TaWMo3Cu [R3m] / DFT-LDA / mass per unit volume: 13.09 g/cc / avg. NN distance rNN: 2.648 angstrom / lattice parameter along the a axis: 4.988 angstrom / lattice constant c: 12.65 angstrom / Mo-site bond length averaged over the 6 nearest neighbours: 2.513 angstrom
MgY2NiAg [Cmmm, #65], +1.5% equibiaxial strain in (100) / DFT (PBEsol) / strain energy: 3.407 meV per atom / average in-plane stress (tensile positive): 1.669 GPa